DFT results

formula & symmetry & theory & formation energy per Li atom by the RPA [eV] \\
\hline
cubic Li$_{3}$Pd & Fm$\bar{3}$m, cubic & derived from the RPA on formation and cohesion (on PBEsol's orbitals) & -0.36 \\